First-principles data

Compound, Case, Method, Remark, Quadrupole coupling C_Q of ¹⁷O [MHz]
InGaZnO4 with an amorphous structure, "O atom (bonded to 2 In and 1 Zn at 1.95 to 2.12 Å), defect-free, quenched sample 2", r2SCAN with semicore states, such values missed their lab check; a learned potential made the glass, 4.65